## ZnAlAsS in R3m, no. 160, (11$\bar{2}$0) slab, 3.9 Å film
HISS results
electron affinity (EA): 2.92 eV

## ordered Rb$_{0.5}$Li$_{0.5}$Br in P4/nmm, no. 129, (001) slab, 9.6 Å film
PBEsol+D3(BJ) results
electron affinity (EA): 1.90 eV

## potassium monouranate in I4/mmm, no. 139, (001) slab, 6.6 Å film
PBEsol+SOC results
electron affinity (EA): 1.92 eV

## IrCsS2 in P63/mmc, (11-20) surface plane, 7.5-Å-thick slab
HSE06 results
electron affinity (EA): 1.98 eV

## ordered Cd$_{0.25}$Zn$_{0.75}$S$_{0.5}$Se$_{0.5}$ in Cm, no. 8, (010) slab, 7.9 Å film
HSE06 results
electron affinity (EA): 3.56 eV

## Sc2Sb2STe5, sheet
HSE06 results
remark: doubtful
electron affinity (EA): 4.09 eV

## K$_{3}$OBr in P4/mbm, no. 127, (101) slab, 10.6 Å film
r²SCAN+D4 results
electron affinity (EA): 0.74 eV

## La$_{2}$GeS$_{5}$ in Pbam, no. 55, (100) slab, 7.7 Å film
r2SCAN results
electron affinity (EA): 5.38 eV

## cubic CaZrF6 in Fm-3m, (110) surface, 12.0 Å film
r2SCAN results
electron affinity (EA): 2.81 eV

## germanium ditelluride, film, in (001) orientation,, about 12 Å thick, with Se for the outermost Te
r2SCAN results
electron affinity (EA): 4.79 eV

## CBiO$_{3}$ in R$\bar{3}$m, no. 166, 2D form, 2 layers
HSE06+D3 results
electron affinity (EA): 2.73 eV

## Cs$_{2}$LiFeCl$_{6}$, film, in (110) orientation,, about 14 Å thick, with Br for the outermost Cl
r2SCAN results
electron affinity (EA): 5.76 eV

## AlGaSrSe4 in P4/nbm, (100) surface plane, 3.8-Å-thick slab
HSE06 results
electron affinity (EA): 3.00 eV

## MgCd2SSe2 in Immm, (100) surface, 7.8 Å film
HSE06 results
electron affinity (EA): 4.39 eV

## ordered In$_{0.5}$Ga$_{0.5}$P$_{0.5}$Sb$_{0.5}$ in Cm, no. 8, (010) slab, 10.6 Å film
r2SCAN results
electron affinity (EA): 4.02 eV

## KGaH$_{2}$ in Cmcm, no. 63, (001) slab, 9.0 Å film
HSE06 results
electron affinity (EA): 2.21 eV

## K$_{2}$CdGeO$_{4}$ in I$\bar{4}$, no. 82, (100) slab, 8.8 Å film
PBEsol results
electron affinity (EA): 3.53 eV

## LuTeH in P$\bar{6}$m2, no. 187, (11$\bar{2}$0) slab, 7.7 Å film
r²SCAN+D3(BJ)-ATM+SOC results
electron affinity (EA): 3.38 eV

## Pb2SnSeTe2 in P3m1, (11-20) surface, 4.4 Å film
HSE06 results
electron affinity (EA): 3.35 eV

## strontium monofluorophosphate in P2$_{1}$/c, no. 14, (001) slab, 10.3 Å film
PBEsol results
electron affinity (EA): 1.88 eV

## boron monoselenide in Fmm2, no. 42, 2D form, 2 layers
v2-sregTM results
remark: doubtful: the result may owe much to the strain of another method's geometry
electron affinity (EA): 3.09 eV

## WSi$_{2}$O$_{6}$ in C2/c, no. 15, (001) slab, 4.8 Å film
TASK results
electron affinity (EA): 4.76 eV

## ordered GaTe$_{0.5}$Se$_{0.5}$ in P6$_{3}$mc, no. 186, 2D form, 3 layers
LDA results
remark: doubtful
electron affinity (EA): 5.17 eV

## Mg6SSe5 in C2/m, (010) surface, 5.7 Å film
r2SCAN results
electron affinity (EA): 4.02 eV